r2SCAN on r2SCAN+rVV10 geometries gives a freestanding (101)-oriented HfO2 thin film 8 cation layers thick, cut from the ferroelectric orthorhombic Pca2_1 phase (polar c direction, ε∥ = +3% (biaxial), both faces bare) (remark: not checked against measurements; includes the effect of the field from its faces' net charge; it may have no barrier to the lower form; only metastable) a (E_slab − N·E_bulk)/(2A), with E_bulk at the same strain as the slab of 1.889 J/m^2 and an energy with respect to strain-free monoclinic bulk (P21/c) of 688.0 meV per cation. r2SCAN on r2SCAN+rVV10 geometries gives a free-standing (101) film of 16 cation layers cut from polar orthorhombic (Pca21) Hf0.5Zr0.5O2 (polar axis c, Hf and Zr in alternate planes, bare) (remark: not checked against measurements; unsure, as the film's gap is nearly or fully closed in r2SCAN+rVV10; includes the effect of the field from its faces' net charge; it may have no barrier to the lower form; only metastable) a surface excess energy per unit area relative to the parent crystal, averaged over both sides of 2.167 J/m^2 and an energy with respect to the bulk monoclinic (P21/c) phase of 365.7 meV per cation. one-shot HSE06 on r2SCAN+rVV10 orbitals and geometries gives a freestanding ZrO2 membrane with (110) faces and 4 cation layers, derived from the tetragonal P42/nmc polymorph (Miller indices refer to a 3.6 × 3.6 × 5.2 Å cell, 2 O per 26 Å² cell on each surface replaced by 2 F each) (remark: not checked against measurements; the film left that phase as it relaxed, and what it became depends on the search) an excess energy normalised to surface area, averaged over both sides, taking the crystal and free HF and H2O at 0 K as zero of -1.552 J/m^2 and an E_rel w.r.t. bulk monoclinic P21/c, HF(g) and H2O(g) at 0 K of -544.2 meV per cation.